Simulation summary

When monoclinic SnMnLaBaO6 (Cm) is calculated with r2SCAN+U, the magnetic moment on the manganese atom is 3.36 μB.

When orthorhombic ZnFe14Mn (Cmmm) is calculated with DFT (r2SCAN), the magnetic moment on the manganese atom is 3.30 μB and the magnetic moment on the zinc atom is -0.10 μB.

We ran r2SCAN+U on triclinic UCs2Cl4F2 (P-1) and found that its magnetic moment on the uranium atom is 1.60 μB and its magnetic moment on the fluorine atom is -0.03 μB.

When monoclinic PuPtBa2O6 (C2/m) is calculated with r2SCAN+U, the magnetic moment on the platinum atom is -0.37 μB and the magnetic moment on the plutonium atom is 2.63 μB.

When Tl2MnVF6 (Fm-3m) is calculated with r2SCAN+U, the magnetic moment on the manganese atom is 4.27 μB and the magnetic moment on the vanadium atom is -2.26 μB.

We ran DFT (r2SCAN) on FePd14Zn (Amm2) and found that its magnetic moment on the iron atom is 3.55 μB.

We ran DFT (r2SCAN) on tetragonal Co2TiSc (P4/mmm) and found that its magnetic moment on the scandium atom is -0.27 μB, its magnetic moment on the titanium atom is -0.46 μB and its magnetic moment on the cobalt atom is 1.27 μB.

When monoclinic CePb2NaTe4 (P2/m) is calculated with r2SCAN+rVV10, the magnetic moment on the cerium atom is 1.05 μB.

When RbGeVBr6 (P312) is calculated with r2SCAN+U+rVV10, the magnetic moment on the vanadium atom is 1.89 μB.

We ran DFT (r2SCAN) on orthorhombic Fe11WY (Imm2) and found that its magnetic moment on the yttrium atom is -0.33 μB and its magnetic moment on the tungsten atom is -0.71 μB.

We ran DFT (r2SCAN) on orthorhombic Co2Mn (Cmmm) and found that its magnetic moment on the manganese atom is 3.31 μB.

When cubic Ni4MgSr (F-43m) is calculated with DFT (r2SCAN), the magnetic moment on the nickel atom is 0.42 μB.

When monoclinic Tl3CmCl6 (P21/c) is calculated with r2SCAN+rVV10, the magnetic moment per Cm site is 6.67 μB.

When orthorhombic NiSc2Y (Pnma) is calculated with DFT (r2SCAN), the magnetic moment on the yttrium atom is 0.07 μB, the magnetic moment on the scandium atom is 0.10 μB and the magnetic moment on the nickel atom is 0.09 μB.

We ran r2SCAN+U+rVV10 on monoclinic MnCeNa2Cl8 (P2/m) and found that its magnetic moment on the cerium atom is 0.09 μB and its magnetic moment on the manganese atom is 4.38 μB.

When NiRh4Ge2 (R-3m) is calculated with DFT (r2SCAN), the magnetic moment on the nickel atom is 0.98 μB.

We ran DFT (r2SCAN) on cubic Zn4ZrSc (F-43m) and found that its magnetic moment on the scandium atom is 0.53 μB and its magnetic moment on the zirconium atom is 0.66 μB.

When Sc3ZrIr (C2/m) is calculated with DFT (r2SCAN), the magnetic moment on the zirconium atom is -0.05 μB.

When Ga3UI7 (Cm) is calculated with r2SCAN+U, the magnetic moment on the uranium atom is 2.12 μB.

We ran r2SCAN+rVV10 on monoclinic C10H18CoN2O8 (P21/c) and found that its magnetic moment on the cobalt atom is 2.59 μB.

We ran DFT (r2SCAN) on trigonal ordered Hf0.75Zr0.25Zn2 (P3m1) and found that its magnetic moment on the zirconium atom is 0.73 μB.

We ran DFT (r2SCAN) on tetragonal Pt4Ni4Mo (I4/mmm) and found that its magnetic moment on the molybdenum atom is -0.09 μB, its magnetic moment on the nickel atom is 0.65 μB and its magnetic moment on the platinum atom is 0.11 μB.

When Cs3CoF5 (I4/mcm) is calculated with r2SCAN+U, the magnetic moment on the cobalt atom is 2.51 μB.

When trigonal NpNaRbBr6 (P-31c) is calculated with r2SCAN+U, the magnetic moment on the neptunium atom is 2.99 μB.

When rhombohedral MnAgTe3 (R-3) is calculated with r2SCAN+rVV10, the magnetic moment on the silver atom is -0.07 μB, the magnetic moment on the manganese atom is 3.52 μB and the magnetic moment on the tellurium atom is -0.19 μB.

When monoclinic MnCuCl5 (C2/c) is calculated with r2SCAN+U+rVV10, the magnetic moment on the copper atom is -0.57 μB and the magnetic moment on the manganese atom is 3.82 μB.

When orthorhombic PuBaS3 (Pnma) is calculated with r2SCAN+rVV10, the magnetic moment on the plutonium atom is 3.97 μB.

We ran DFT (r2SCAN) on cubic Cr4GaZnSe8 (F-43m) and found that its magnetic moment on the gallium atom is 0.05 μB and its magnetic moment on the chromium atom is 3.07 μB.

We ran DFT (r2SCAN) on orthorhombic Hf2CoLaN4 (Cmcm) and found that its magnetic moment on the cobalt atom is 1.69 μB.

When hexagonal AlPtMn (P63/mmc) is calculated with DFT (r2SCAN), the magnetic moment on the manganese atom is 3.96 μB, the magnetic moment on the platinum atom is 0.14 μB and the magnetic moment on the aluminum atom is -0.07 μB.

We ran DFT (r2SCAN) on ThPa3O8 (R-3m) and found that its magnetic moment on the thorium atom is 0.03 μB.

When Ba2ThIrO6 (Fm-3m) is calculated with DFT (r2SCAN), the magnetic moment on the iridium atom is 0.48 μB and the magnetic moment on the oxygen atom is 0.05 μB.